InGaZnO$_{4}$ (amorphous, quench rate = 270 K/ps), In atom (bonded to 5 O; to 6 O without the defect; 2.82 Å from the defect) at an O vacancy (charge +2; the missing O was bonded to 2 In and 1 Ga; nearest metals Ga at 2.1 Å, In at 2.4 Å, In at 2.8 Å, Ga at 3.5 Å and In at 3.8 Å) by DFT-r2SCAN (remark: such values missed their lab check, which had only other elements; a learned potential made the glass; includes a lasting rearrangement of the glass) => QCC C_Q for In-115 -179 MHz, asymmetry parameter of the nuclear quadrupole interaction 0.80
amorphous GaZnO_x (Ga/Zn = 5/1), O atom (bonded to 2 Ga and 1 Zn; 2.90 Å from the defect) at an O vacancy (charge +2; the missing O was bonded to 3 Ga; nearest metals Ga at 2.3 Å, Ga at 2.3 Å, Ga at 2.6 Å, Ga at 2.8 Å and Ga at 3.5 Å) by DFT-r2SCAN (remark: such values missed their lab check; a learned potential made the glass) => ¹⁷O quadrupole coupling constant (C_Q) -3.67 MHz, asymmetry parameter of the nuclear quadrupole interaction 0.74
Si(100)-(2×1), with one H on each dimer atom, one impact of a neutral 25 eV Ar atom, incident along the normal, on a line that passes 1.92 Å from Si 1.2 Å below the top and 0.14 Å from Si 2.5 Å below the top, slab at 0 K, at the moment of the greatest force on the projectile by r²SCAN molecular dynamics (remark: the slab is thin for this impact; one trajectory, not a mean) => depth of the incident particle beneath the highest host atom (negative when above) 1.13 angstrom
the reaction SiClF2* → SiF2* + Cl* on Ni/Si-terminated NiSi(010) (axes b < a < c) by r²SCAN+rVV10//rev-vdW-DF2 (remark: the same calculation in rev-vdW-DF2 missed its lab check) => reaction barrier measured from the adsorbed reactant 0.19 eV